| compound | space group | method | cell volume per atom [A^3/atom] |
|---|---|---|---|
| BeZnSn2As4 | I-42m | DFT-r2SCAN | 23.7 |
| BiMnSe2I | C2/m | r2SCAN+rVV10 | 27.4 |